β-gallium oxide in C2/m, monoclinic, substitutional Ge on the Ga site neighboring substitutional Fe on the Ga site, global-minimum configuration found for each charge state
functional: DD-r²SCAN
remark: the supercell may bias an open shell's anisotropy; not checked against measurements
lowest principal value of the elastic dipole (positive if it expands the crystal) (charge 0): 3.3 eV
middle principal value of the elastic dipole (positive if it expands the crystal) (charge 0): 4.9 eV
highest principal value of the elastic dipole (positive if it expands the crystal) (charge 0): 6.0 eV

hydroxylated (-111) surface of monoclinic HfO2 with 2.3 terminal and 2.3 bridging OH groups per nm², Zn atom (in HOZn; bonded to O, and to 2 O of the surface) of the adsorbed product of the step O-ZnEt* + H2O → O-Zn(OH)* + C2H6 (earlier: ZnEt2 binds at O-H and loses Et as C2H6), surface concentration Γ = 0.76 nm⁻²
functional: r²SCAN on r²SCAN+rVV10 geometries
remark: the product may have lower forms
Bader charge of Zn (ground state): 1.29 e
Bader charge of Zn (with the core hole, counting its charge): 1.88 e
adsorbate's gain of Bader electrons with the core hole (which overstates the charge transfer): 0.34

a-In-Ga-O (cation ratio In:Ga = 1:1), H on metal at an O vacancy holding one H (charge -1; with two electrons trapped on metals)
functional: LAK on r²SCAN geometries
remark: such values missed their lab check, which had only other elements; a learned potential made the glass; some sites may ionize in a larger cell; some sites aren't minima in HSE06; some sites include a lasting rearrangement of the glass; most sites are probably less stable than at charge +1
size of the quadrupole coupling C_Q of ²H (mean over 33 sites): 0.069 MHz
size of the quadrupole coupling C_Q of ²H (lowest of 33 sites): 0.045 MHz
size of the quadrupole coupling C_Q of ²H (highest of 33 sites): 0.097 MHz
scatter (1σ) of the size of the quadrupole coupling C_Q of ²H (over 33 sites): 0.017 MHz
size of the quadrupole coupling C_Q of ²H (mean over the 3 sites where it's bonded to 1 Ga): 0.081 MHz
size of the quadrupole coupling C_Q of ²H (mean over the 6 sites where it's bonded to 1 In): 0.053 MHz

gaseous Ti(NHtBu)(OMe)3, name: (tert-butylamido)trimethoxotitanium
functional: binary-encounter-Bethe (BEB) theory on G0W0 levels//ωB97X-D3(BJ)
remark: not checked against measurements
total electron-impact ionization cross section at 70 eV: 33.1 Å²
total electron-impact ionization cross section at 100 eV: 32.7 Å²
total electron-impact ionization cross section at 200 eV: 26.4 Å²
total electron-impact ionization cross section at 500 eV: 15.8 Å²
total electron-impact ionization cross section at 1000 eV: 9.61 Å²